Computed values

When the Ba-Mg compound Ba₃Mg₂ (P3̄m1, trigonal) is calculated with r2SCAN, the formation enthalpy is 0.02 eV/atom. When Fe₂B₇ (iron boride) (Pbam, orthorhombic) is calculated with r2SCAN, the σ_abs/V for a small spherical nanoparticle in water at λ = 400–700 nm is 13 μm²/μm³ and the σ_abs/V for a small spherical nanoparticle in water at λ = 700–1350 nm is 4.8 μm²/μm³. We ran r2SCAN on Ba3MgZn2 (P4/mmm) and found that its real relative permittivity (n² − k²) at 633 nm is -3.3 and its Im(ε) at 633 nm is 14. When Ti3NbC2P2 (P3m1) is calculated with r2SCAN, the Im ε_inter at ħω = 0.5 eV is 47, the Im ε_inter at ħω = 0.75 eV is 33, the Im ε_inter at ħω = 1 eV is 30, the Im ε_inter at ħω = 1.25 eV is 27, the Im ε_inter at ħω = 1.5 eV is 24 and the Im ε_inter at ħω = 2 eV is 18. When the Ca-Ir-Ga compound Ca₄IrGa₁₂ (Im3̄m, cubic) is calculated with r2SCAN, the real relative permittivity (n² − k²) at 633 nm is -9.9 and the Im(ε) at 633 nm is 17. When GaCr₅S₈ (gallium chromium sulfide) (Cm, monoclinic) is calculated with r2SCAN, the calculated electronic band gap is 1.17 eV. We ran r2SCAN+rVV10 on Nb2CTeSe (P3m1) and found that its Im ε_inter at ħω = 0.5 eV is 55, its Im ε_inter at ħω = 0.75 eV is 37, its Im ε_inter at ħω = 1 eV is 24, its Im ε_inter at ħω = 1.25 eV is 24, its Im ε_inter at ħω = 1.5 eV is 19 and its Im ε_inter at ħω = 2 eV is 13. We ran r2SCAN on Ni₂RhZnC (nickel rhodium zinc carbide) (P4/mmm, tetragonal) and found that its nearest-neighbour Ni–C distance is 1.88 Å, its nearest-neighbour Rh–C distance is 1.98 Å and its nearest-neighbour Rh–Zn distance is 2.66 Å.